First-principles data

SrMg2Bi2 (P-3m1, #164) by r²SCAN+rVV10 => bulk modulus B 38 GPa
HgAsO3 (P-31m, #162) by r²SCAN+rVV10 => bulk modulus B 106 GPa
WMo2Rh6Zn (Amm2, #38) by r²SCAN => bulk modulus B 270 GPa
Os3Ir2Be3B (Amm2, #38) by r²SCAN => bulk modulus B 302 GPa
LaNBr (C2/m) by r²SCAN+rVV10 => bulk modulus B 35 GPa
SrPtF6 (R-3, #148) by r²SCAN => bulk modulus B 16 GPa
Th(SO4)2 (I-4m2, #119) by r²SCAN => bulk modulus B 98 GPa
CaThAl4 (P6/mmm, #191) by r²SCAN => bulk modulus B 61 GPa
La2ThGeSe3 (Cc, #9) by r²SCAN+rVV10 => bulk modulus B 75 GPa
EuOs3B2 (P6/mmm, #191) by r²SCAN => bulk modulus B 252 GPa
ScCdIn2 (P4/mmm) by r²SCAN => bulk modulus B 70 GPa
chalcopyrite copper aluminum selenide by r²SCAN => bulk modulus B 72 GPa [experimental value: bulk modulus = 84 GPa (chalcopyrite)]